Calculated properties

- AgAu2Zn in P4/mmm: r²SCAN elastic constant (C11) 145 GPa, elastic constant (C12) 117 GPa, elastic constant (C13) 126 GPa, elastic constant (C33) 141 GPa, elastic constant (C44) 50.1 GPa, elastic constant (C66) 31.9 GPa
- ZrAg3 in Pmmn: r²SCAN elastic constant (C44) 40.3 GPa, elastic constant (C55) 27.3 GPa, elastic constant (C66) 29.4 GPa
- Ba4Mn3ScO12 in R-3m: r²SCAN+U elastic constant (C11) 225 GPa, elastic constant (C12) 77.7 GPa, elastic constant (C13) 66.4 GPa, elastic constant (C33) 259 GPa, elastic constant (C44) 43.9 GPa, elastic constant (C14) -2.4 GPa
- Sr2Pd4ZnGa3 in P-4m2: r²SCAN elastic constant (C11) 119 GPa, elastic constant (C12) 56.2 GPa, elastic constant (C13) 81.0 GPa, elastic constant (C33) 106 GPa, elastic constant (C44) 30.3 GPa, elastic constant (C66) 8.4 GPa